Computed values

Cl/Si(001)-(2×1) with rebonded SB-type steps, reaction SiH2(g) + Cl* → SiH2Cl* (insertion in a surface bond) at a surface Si atom that is rebonded to a step, 4.73 nm² simulation cell by RPBE//r2SCAN+rVV10 (remark: not checked against measurements; a higher saddle may lie on the way; other bonds change too; the product isn't quite the equation's) => reverse barrier 0.72 eV
α-quartz SiO2(0001) with 9.7 geminal silanols per nm², etch step (*O)2SiF2 + HCl(g) + H2O(g) → (*O)SiClF2 + *OH + H2O(g) (HCl breaking the Si-O back bond, with H2O as the proton's relay), 1.44 nm² cell by RPBE//r2SCAN+rVV10 (remark: r2SCAN+rVV10 missed its lab check on barriers; a higher saddle may lie on the way; the saddle covers only a later part of the step; the saddle covers only part of the step) => reverse barrier (from the adsorbed products) 0.69 eV
Si0.5Ge0.5(100)(2×1) with one H per dimer atom, etch step (*Ge)2(*GeH)SiF + HF(g) + H2O(g) → (*Ge)2SiF2 + *GeH2 + H2O(g) (HF breaking the Si-Ge dimer bond, with H2O as the proton's relay), initial bond lengths at one Si site: Si–F 1.61 Å, Si–Ge 2.38, 2.39, 2.45 Å, cell area 1.22 nm² by RPBE//r2SCAN+rVV10 (remark: r2SCAN+rVV10 missed its lab check on barriers; a higher saddle may lie on the way; a lower path may exist; one random arrangement of the alloy; the saddle covers only a later part of the step; the saddle covers only part of the step) => reverse barrier (from the adsorbed products) 1.73 eV
oxygen vacancy near the a-SiO2/a-InGaZnO4 interface, 6.4 Å into the amorphous InGaZnO4 from interface 1, total charge 0, reaction: the O vacancy + H2 → 2 H on its cations by HISS (remark: one path at one site in one model; not checked against measurements) => reverse barrier 1.56 eV
Si dangling-bond defect of the Si_2O≡Si type near the interface of HfSiO4 on Si(001), 0.6 Å into the Si from interface 2, the lower (001) face of Si against HfSiO4, total charge 0, reaction: Si• + H2O → Si-OH + H by RPBE (remark: one path at one site in one model; the bonds that change differ from those named; the released atom ends up bonded, not free; the products have a lower arrangement; not checked against measurements) => reverse barrier 0.51 eV
GaN(0001), with three Cl for every four top Ga atoms, etch step *GaCl2 + *N + HF(g) + H2O(g) → *GaCl2-F + *N-H + H2O(g) (HF splitting its H-F bond over GaCl2 and N, with H2O as the proton's relay), in-plane supercell area: 1.05 nm2 by HSE06-D3(BJ)//r2SCAN+rVV10 (remark: not checked against measurements; a higher saddle may lie on the way; other bonds change too; the polar slab has an unscreened field; the product isn't quite the equation's; the saddle covers only a later part of the step; the saddle covers only part of the step) => reverse barrier (from the adsorbed products) 1.29 eV
amorphous Ta2O5 with 4.7 OH per nm², reaction O-Hf(C5H5)(NMe2)2* + H2O → O-Hf(C5H5)(NMe2)(OH)* + HNMe2 (co-reactant's ligand exchange; following O-H* + HfCp(NMe2)3 → O-Hf(C5H5)(NMe2)2* + HNMe2; the grafted Hf is bonded to one O of the surface), 1.27 nm² cell by HSE06-D3(BJ)//r2SCAN+rVV10 (remark: r2SCAN+rVV10 missed its lab check on barriers; a higher saddle may lie on the way; a lower path may exist; one patch of a glass that a learned potential made; other bonds change too; the barrier may be largely the molecule's release from another site) => reverse barrier (from the adsorbed products) 0.96 eV, overall barrier (largest rise from any state to a later one, desorption included) 1.24 eV
fluorinated α-Al2O3(0001), with 15.3 F per nm², ligand transfer F* + Ga(CH3)3 → CH3* + GaF(CH3)2, which hands CH3 to a top Al atom (originally bonded to 3 O and 3 F), 1.37 nm² cell by ωB97M-V//r2SCAN+rVV10 (remark: r2SCAN+rVV10 missed its lab check on barriers; other bonds change too) => reverse barrier (from the adsorbed products) 0.45 eV, overall barrier (largest rise from any state to a later one, desorption included) 2.00 eV
β-Si3N4(0001) with 6.0 OH and 6.0 NH per nm², etch step (*N)2(*NH)SiF + H2O(g) → (*N)(*NH)SiF(OH) + *NH (H2O breaking the Si-N back bond (to *N)), 1.50 nm² cell by HSE06-D3(BJ)//r2SCAN+rVV10 with a ωB97M-V cluster correction (remark: r2SCAN+rVV10 missed its lab check on barriers; a higher saddle may lie on the way; the saddle covers only a later part of the step; the saddle covers only part of the step; the saddle may be that of another motion; the surface is metastable, as it has a lower form) => reverse barrier 0.89 eV
near-interface Si dangling bond with two O and one Si back-bonds at SiO2 on Si(110), 1.4 Å into the amorphous SiO2 from interface 1, total charge 0, reaction: Si-H + HF → Si-F + H2 by r2SCAN (remark: one path at one site in one model; the products have a lower arrangement; not checked against measurements) => reverse barrier 2.06 eV, reaction energy (final less initial state) -0.61 eV
oxygen vacancy near the a-HfO2/a-InGaZnO4 interface, 1.0 Å into the amorphous InGaZnO4 from interface 1, total charge +1, reaction: H in the O vacancy → the vacancy + H on a nearby anion by HISS (remark: one path at one site in one model; may include a change elsewhere in the stack; the products have a lower arrangement; not checked against measurements) => reverse barrier 1.04 eV, reaction energy (final less initial state) -0.26 eV
a Si dangling bond (backed by two O and one Ge) near the interface of SiO2 on Ge(001), 1.1 Å into the amorphous SiO2 from interface 2, total charge +1, reaction: Si-H + H on an anion → bare Si + H2 by HISS (remark: one path at one site in one model; the bonds that change differ from those named; the same calculation in HSE06 missed its lab check) => reverse barrier 1.31 eV